Computed values

## Sn5C3 [P-43m], Ga substituting for Sn (4-fold site), 1 in 20
optB86b-vdW results
remark: doubtful
N(E) within ~0.4 eV of EF: 0.311 states/eV per atom

## antifluorite potassium hexachlororhenate
HSE06 hybrid DFT results
remark: not the ground state
net magnetic moment μ: 0.33 μB per atom

## ZrTiN₂ [P6̄m2], (112̄0) face, 4.6 Å film
DFT (PBEsol) results
N(E) within ~0.2 eV of EF: 0.676 states/eV per atom

## IrCo₂Al [Immm], (0 1 0) face, 8.2 Å film
DFT (PBEsol) results
mean nearest-neighbour (NN) spacing: 2.455 Å
slab thickness d between the centres of the outermost atoms: 6.949 Å
minimum interatomic distance: 2.396 Å

## face-centered cubic nickel, Cu substitutional, 1 in 27
DFT (PBEsol) results
a: 3.467 Å
mean dopant–neighbour distance over the 12 closest atoms: 2.461 Å
relative variation of the volume per atom: 0.319 %

## NiCuAl2 [P2/m], Si substituting for Al (next to 6 Al, 2 Cu and 4 Ni), 1 in 16
DFT (PBEsol) results
energy of substitution: 0.05 eV

## Bi3Sb3Se3TeS5, sheet
HSE06 hybrid DFT results
remark: doubtful
electron affinity (EA): 4.60 eV

## Na4HgP2 [R-3m], Se substituting for P, 1 in 8
WC results
theoretical widest gap in the density of states around EF: 0.697 eV
theoretical occupied-unoccupied gap: 0.000 eV